Simulation summary

Within r²SCAN with the gap of HSE06, with independent particles, PbBi2MgTi2O9 [P1] is found to have a largest principal refractive index at 450 nm of 2.40. Within r²SCAN with the gap of HSE06, with independent particles, Li3Ba2NbN4 [C2/c] is found to have a largest principal refractive index at 450 nm of 2.62. Within r²SCAN with the gap of HSE06, with independent particles, Ba$_{4}$Pb$_{4}$Ti$_{3}$Nb$_{4}$O$_{24}$ [Cm] is found to have a largest principal refractive index at 450 nm of 2.46. stibiocolumbite (NbSbO$_{4}$) was studied in r²SCAN with the gap of HSE06, with independent particles, where its largest principal refractive index at 450 nm equals 2.52. AlTiNbO6 [P42nm] was studied in r²SCAN with the gap of HSE06, with independent particles, where its largest principal refractive index at 450 nm equals 2.51.